DFT results

Q: What does DFT-HSE06 give for the zirconium vacancy in monoclinic ZrO2 (net spin 1 μB at charge -3 and 0 μB at charge -4) (remark: one charge is never the lowest (negative U); such energies were too low in their lab check)?
A: The vertical emission energy if radiative (electron capture at charge -3) is 1.83 eV and the vertical photoionization energy (electron release from charge -4) is 4.82 eV.

Q: What does DD-r2SCAN give for interstitial hydrogen in monoclinic HfO2 (net spin 1 μB at charge 0 and 0 μB at charge -1) (remark: one charge is never the lowest (negative U); such values missed their lab check)?
A: The vertical emission energy if radiative (electron capture at charge 0) is 1.31 eV and the vertical photoionization energy (electron release from charge -1) is 5.15 eV.

Task: estimate the DFT-HSE06 result for chromium replacing silicon in beta-Si3N4 (net spin 1 μB at charge +1 and 2 μB at charge 0) (remark: such energies were too low in their lab check).
Answer: vertical emission energy if radiative (electron capture at charge +1) 4.56 eV and vertical photoionization energy (hole release from charge +1) 1.21 eV

Q: What does DD-r2SCAN give for palladium replacing gallium in GaN (net spin 3 μB at charge 0 and 2 μB at charge -1) (remark: such values missed their lab check)?
A: The vertical emission energy if radiative (electron capture at charge 0) is 0.94 eV, the vertical photoionization energy (electron release from charge -1) is 1.91 eV, the vertical emission energy if radiative (hole capture at charge -1) is 1.78 eV and the vertical photoionization energy (hole release from charge 0) is 2.75 eV.